Within ωB97X-D3(BJ), the gas-phase abstraction Ni(acac)2 + H → Ni(CH3C(O)CHC(CH2)O)(acac) + H2 (acac: acetylacetonate) (remark: a ground state's spin is unsure) is found to have a Hirshfeld charge q(Ni) in the first product of 0.42 e. the gas-phase abstraction NiCl2 + H → NiCl + HCl was studied in ωB97X-D3(BJ), where its Hirshfeld charge q(Ni) in the first product equals 0.33 e, its length of the newly formed H–Cl bond in the second product equals 1.28 Å and its Mayer bond index for the H-Cl bond formed in the second product equals 0.99.